{"formula": "Pd-Zn-Pb compound Pd6ZnPb", "sg": "#123", "case": "Al on the Pb site (Al_Pb), site fraction 1/4", "xc": "DFT (LDA)", "density of states within about 0.4 eV of the Fermi level [states/eV per atom]": 0.802}
{"formula": "rock-salt NbC", "xc": "revTPSS", "density of states within about 0.4 eV of the Fermi level [states/eV per atom]": 0.365}
{"formula": "hafnium zirconium titanium nitride HfZrTiN3", "sg": "#44", "case": "neutral vacancy on the N sublattice (V_N) (site 3 of 3), calculated in a cell of 30 atoms", "xc": "DFT-PBEsol", "density of states within about 0.4 eV of the Fermi level [states/eV per atom]": 0.387}
{"formula": "zirconium nitride ZrN", "sg": "#139", "case": "C on the N site (C_N), biaxial ε_∥ = -0.75% on (001), 6.25% C", "xc": "DFT-PBEsol", "density of states within about 0.4 eV of the Fermi level [states/eV per atom]": 0.315}